Crystal, Symmetry, Theory, "Resistivity × MFP, worst axis [×10⁻¹⁶ Ω m²]"
monoclinic Ca2HfTiP4, P2/m, DFT-r2SCAN, 73.1